TmAu(100) with a MoSi₂(001) overlayer
functional: r2SCAN+rVV10
work of separation (WoS): 3.76 J/m²
smallest cross-interface atomic separation: 2.74 Å
contact potential difference (CPD): 0.971 eV

tetragonal La₄Rh₂Au in I4̄2d
functional: r²SCAN
incompressibility: 57 GPa

Si(100) with a Cu₂GeSe₃(010) overlayer, lattice match 2
functional: r2SCAN+rVV10
work of separation (WoS): 1.48 J/m²
smallest cross-interface atomic separation: 2.32 Å
interface dipole: 0.0880 eV

LaSe(100)/GeS(100)
functional: r2SCAN+rVV10 with HSE06 band edges
remark: this method failed a lab check: a barrier's change between two metals on one substrate
Ec − EF at the interface: 0.205 eV
EF − Ev at the interface: 1.48 eV

NaMgAs(101)/orthorhombic CsPbBr₃(010) stack
functional: r2SCAN+rVV10 with HSE06 band edges
VBO (NaMgAs − CsPbBr₃): 0.998 eV
CBO (NaMgAs − CsPbBr₃): 1.09 eV

rhombohedral MgZrO₃(101̄4) in R3c
functional: r²SCAN
surface formation energy: 1.8 J/m²

BiSe₂(101̄)/CaAgP(101̄0) stack
functional: r2SCAN+rVV10 with HSE06 band edges
VBO (BiSe₂ − CaAgP): -0.964 eV
CBO (BiSe₂ − CaAgP): -0.162 eV

Pm-3m TiRu(110) on C2/m SrBi2O4(100)
functional: r2SCAN+rVV10
smallest cross-interface atomic separation: 1.87 Å
interface dipole: 2.62 eV